DFT results

crystal, system, theory, length of the shortest adsorbate-to-surface Ga-Ag bond [angstrom], largest change in Ga-C bond length on adsorption [angstrom]
TMG on clean Ag(111), 0.87 intact molecules per nm², r2SCAN+rVV10, 2.99, 0.032